formula, symmetry, case, method, remark, result
SnGeSi2O8, Pmmm, "+2.4% uniaxial strain along [010], other dimensions held", DFT-LDA, -, direction-averaged hole mass mh (harmonic mean) 1.449 m_0
Sn2LaNbO6, C2/m, -, AM05, doubtful, direction-averaged hole mass mh (harmonic mean) 0.891 m_0
Sr2TiPbO6, Fm-3m, -, LAK, -, direction-averaged hole mass mh (harmonic mean) 1.222 m_0
ordered Sn0.2Si0.8C, R3m, -, GFN1-xTB (tight binding), -, direction-averaged hole mass mh (harmonic mean) 1.187 m_0
BaPbAsBr, Pmm2, -, GGA-PBE, doubtful: the gap is so narrow that the bands may be inverted, direction-averaged hole mass mh (harmonic mean) 0.967 m_0
ordered In0.5Ga0.5S0.25Se0.75, P3m1, ε_biax = -1.2% in the (0001) plane, PBE+D3(BJ), -, direction-averaged hole mass mh (harmonic mean) 0.382 m_0; E_strained − E_unstrained 2.458 meV/atom; mean biaxial stress (tension positive) -1.177 GPa
AlB2N2P, P3m1, -, SCAN, doubtful, direction-averaged hole mass mh (harmonic mean) 0.380 m_0
Mg2TiSiO6, R3, +1.6% biaxial strain in the (10-10) plane, mBJ, doubtful, direction-averaged hole mass mh (harmonic mean) 2.056 m_0